Calculated properties

* non-crystalline In–Ga–Zn oxide with [In]:[Ga]:[Zn] = 10:1:1, O atom (bonded to 4 In; 3.74 Å from the defect) at interstitial H (charge -1; as a hydroxyl; nearest metals In at 2.6 Å, Ga at 2.6 Å, Ga at 2.8 Å, In at 2.8 Å and In at 3.1 Å): LAK on r2SCAN geometries (remark: such values missed their lab check; a learned potential made the glass; it may ionize in a larger cell; metals trap two of the electrons, and in HSE06 such forms are almost never as stable as charge +1; includes a lasting rearrangement of the glass; the sign means little, as η is near 1) C_Q(¹⁷O) 1.49 MHz
* non-crystalline In–Ga–Zn oxide with [In]:[Ga]:[Zn] = 2:2:1, O atom (bonded to 1 In and 2 Ga at 1.82 to 2.13 Å), defect-free, quenched sample 8: r2SCAN with semicore states (remark: such values missed their lab check; a learned potential made the glass) C_Q(¹⁷O) 5.27 MHz
* amorphous InGaZnO4 (cooled at 3 K/ps), O atom (bonded to 1 Ga and 2 Zn at 1.86 to 1.98 Å), defect-free, quenched sample 7: r2SCAN with semicore states (remark: such values missed their lab check; a learned potential made the glass) C_Q(¹⁷O) 4.50 MHz
* amorphous In-Ga-Zn oxide (In:Ga:Zn = 4:2:3), O atom (bonded to 1 In, 2 Ga and 1 Zn at 1.93 to 2.22 Å), defect-free, quenched sample 1: HSE06 on r2SCAN geometries (remark: such values missed their lab check; a learned potential made the glass) C_Q(¹⁷O) -2.33 MHz
* non-crystalline In–Ga–Zn oxide with [In]:[Ga]:[Zn] = 1:3:6, O atom (bonded to 1 In, 1 Ga and 2 Zn; 2.85 Å from the defect) at an O vacancy holding one H (charge -1; as H on metal; the missing O was bonded to 1 In, 2 Ga and 1 Zn; nearest metals Ga at 1.7 Å, Ga at 1.7 Å, Zn at 1.9 Å, In at 2.6 Å and Ga at 3.2 Å): HSE06 on r2SCAN geometries (remark: such values missed their lab check; a learned potential made the glass; metals trap two of the electrons, and in HSE06 such forms are almost never as stable as charge +1) C_Q(¹⁷O) 3.50 MHz
* amorphous oxide of In and Ga in the atomic ratio 1:1, O atom (bonded to 3 In and 1 Ga at 1.85 to 2.40 Å), defect-free, quenched sample 4: DFT (r2SCAN) (remark: such values missed their lab check; a learned potential made the glass) C_Q(¹⁷O) 2.96 MHz, asymmetry parameter of the nuclear quadrupole interaction 0.77
* amorphous In-Ga-Zn oxide (In:Ga:Zn = 1:2:1), O atom (bonded to 3 Ga; 3.26 Å from the defect) at an O vacancy (charge 0; the missing O was bonded to 2 Ga and 1 Zn; nearest metals Zn at 1.6 Å, Ga at 1.6 Å, Ga at 1.6 Å, Ga at 3.1 Å and Ga at 3.3 Å): DFT (r2SCAN) (remark: such values missed their lab check; a learned potential made the glass) C_Q(¹⁷O) 5.71 MHz, asymmetry parameter of the nuclear quadrupole interaction 0.27
* amorphous oxide of Ga and Zn in the atomic ratio 1:1, O atom (bonded to 3 Ga; 2.85 Å from the defect) at interstitial H (charge +1; as a hydroxyl; nearest metals Ga at 2.4 Å, Ga at 2.6 Å, Zn at 2.6 Å, Zn at 2.6 Å and Zn at 2.6 Å): DFT (r2SCAN) (remark: such values missed their lab check; a learned potential made the glass; includes a lasting rearrangement of the glass) C_Q(¹⁷O) 5.55 MHz, asymmetry parameter of the nuclear quadrupole interaction 0.29
* amorphous In-Zn oxide (In:Zn = 5:1), O atom (bonded to 3 In; 3.39 Å from the defect) at interstitial H (charge -1; as a hydroxyl; nearest metals Zn at 2.1 Å, In at 2.5 Å, In at 2.5 Å, In at 2.6 Å and In at 3.2 Å): DFT (r2SCAN) (remark: such values missed their lab check; a learned potential made the glass; it may ionize in a larger cell; metals trap two of the electrons, and in HSE06 such forms are almost never as stable as charge +1) C_Q(¹⁷O) 3.03 MHz, asymmetry parameter of the nuclear quadrupole interaction 0.60
* non-crystalline In–Ga–Zn oxide with [In]:[Ga]:[Zn] = 2:1:1, O atom (neighbours Zn at 1.92 Å (which has 4 O), Zn at 1.95 Å (4 O), In at 2.15 Å (6 O), Ga at 2.19 Å (5 O); 3.09 Å from the defect) at an O vacancy holding one H (charge +1; as H on metal; the missing O was bonded to 1 Ga and 2 Zn; nearest metals Ga at 1.9 Å, Zn at 2.0 Å, Zn at 2.8 Å, Zn at 3.0 Å and Zn at 3.3 Å): HSE06 on r2SCAN geometries (remark: such values missed their lab check; a learned potential made the glass) C_Q(¹⁷O) 2.13 MHz, asymmetry parameter of the nuclear quadrupole interaction 0.72
* non-crystalline In–Ga–Zn oxide with [In]:[Ga]:[Zn] = 1:1:4, O atom (bonded to 3 In and 1 Zn; 3.89 Å from the defect) at interstitial H (charge +1; as a hydroxyl; nearest metals Zn at 2.5 Å, In at 2.6 Å, Ga at 2.7 Å, In at 2.8 Å and Zn at 2.9 Å): LAK on r2SCAN geometries (remark: such values missed their lab check; a learned potential made the glass) C_Q(¹⁷O) 2.17 MHz
* non-crystalline In–Ga–Zn oxide with [In]:[Ga]:[Zn] = 5:1:3, O atom (bonded to 3 In at 2.06 to 2.13 Å), defect-free, quenched sample 3: DFT (r2SCAN) (remark: such values missed their lab check; a learned potential made the glass) C_Q(¹⁷O) 4.91 MHz, asymmetry parameter of the nuclear quadrupole interaction 0.11
* amorphous Ga2O3, O atom (bonded to 3 Ga; 2.46 Å from the defect) at interstitial H (charge -1; as H on metal; nearest metals Ga at 1.5 Å, Ga at 2.3 Å, Ga at 3.0 Å, Ga at 3.4 Å and Ga at 3.5 Å): DFT (r2SCAN) (remark: such values missed their lab check; a learned potential made the glass; usually not the lowest form at this charge; includes a lasting rearrangement of the glass) C_Q(¹⁷O) 4.75 MHz, asymmetry parameter of the nuclear quadrupole interaction 0.59
* non-crystalline In–Ga–Zn oxide with [In]:[Ga]:[Zn] = 5:1:6, O atom (bonded to 4 Zn; 2.62 Å from the defect) at an O vacancy (charge 0; the missing O was bonded to 1 In, 1 Ga and 2 Zn; nearest metals Ga at 1.7 Å, In at 1.8 Å, Zn at 1.9 Å, Zn at 2.8 Å and Zn at 2.9 Å): LAK on r2SCAN geometries (remark: such values missed their lab check; a learned potential made the glass) C_Q(¹⁷O) -2.18 MHz
* non-crystalline In–Ga–Zn oxide with [In]:[Ga]:[Zn] = 3:1:2, O atom (bonded to 3 In and 1 Ga; 3.62 Å from the defect) at an O vacancy holding one H (charge +1; as H on metal; the missing O was bonded to 3 In; nearest metals In at 2.0 Å, In at 2.3 Å, In at 2.5 Å, Zn at 3.6 Å and In at 3.7 Å): LAK on r2SCAN geometries (remark: such values missed their lab check; a learned potential made the glass) C_Q(¹⁷O) 2.63 MHz
* non-crystalline In–Ga–Zn oxide with [In]:[Ga]:[Zn] = 1:3:2, O atom (bonded to 1 In and 3 Zn; 2.99 Å from the defect) at an O vacancy holding one H (charge -1; as H on metal; the missing O was bonded to 2 In and 1 Ga; nearest metals Ga at 1.8 Å, In at 1.8 Å, In at 2.0 Å, Ga at 3.2 Å and Ga at 3.2 Å): HSE06 on r2SCAN geometries (remark: such values missed their lab check; a learned potential made the glass; it may ionize in a larger cell; metals trap two of the electrons, and in HSE06 such forms are almost never as stable as charge +1) C_Q(¹⁷O) -2.74 MHz